First-principles data

HSE06 hybrid DFT run on rhodochrosite (MnCO3) (R-3c) finished: HSE06 band gap = 5.36 eV
r2SCAN meta-GGA run on Au₄Al (I4/m) finished: enthalpy of formation = -0.19 eV/atom
r2SCAN meta-GGA run on HfNi3Al2 (P63/mmc) finished: enthalpy of formation = -0.65 eV/atom
DFT (PBE) run on antiperovskite Mn₃PdN finished: maximum local moment m_max = 2.78 μB, μ_0M = 0.00 T, absolute value of the spin polarization at E_F = 0.0 %, energy of the lowest non-ferromagnetic order relative to the ferromagnetic state = -170 meV per magnetic atom